Compound, Theory, Remark, Result
SiI2CH3 adsorbate on (021)-oriented C49 TiSi2 terminated by its Si plane (lattice constants a < c < b), rev-vdW-DF2, -, shortest bond from adsorbate Si to surface Si 2.37 Å; C-H bond length within the adsorbate 1.10 Å; C-Si bond length within the adsorbate 1.87 Å; longest Si-I bond length within the adsorbate 2.54 Å
Si3H8 adsorbate on a Mo/Si-terminated (110) slab of tetragonal MoSi2, rev-vdW-DF2, an adsorbate has partly split, shortest bond from adsorbate Si to surface Si 2.46 Å; shortest bond from adsorbate Si to surface Mo 2.52 Å; shortest bond from adsorbate H to surface Mo 1.77 Å; longest Si-H bond length within the adsorbate 1.89 Å; longest Si-Si bond length within the adsorbate 2.72 Å
adsorbed SiCl3 on Ni–Si-terminated NiSi(010) (lattice constants ordered b < a < c), rev-vdW-DF2, -, shortest bond from adsorbate Si to surface Si 2.34 Å; shortest bond from adsorbate Cl to surface Ni 2.54 Å; longest Cl-Si bond length within the adsorbate 2.12 Å
SiH2N(CH3)2 adsorbed on Si-terminated ZrSi2(021) (axes c < a < b), rev-vdW-DF2, -, shortest bond from adsorbate Si to surface Si 2.34 Å; shortest bond from adsorbate Si to surface Zr 3.02 Å; shortest bond from adsorbate H to surface Zr 2.19 Å; longest C-N bond length within the adsorbate 1.46 Å; N-Si bond length within the adsorbate 1.72 Å; longest Si-H bond length within the adsorbate 1.55 Å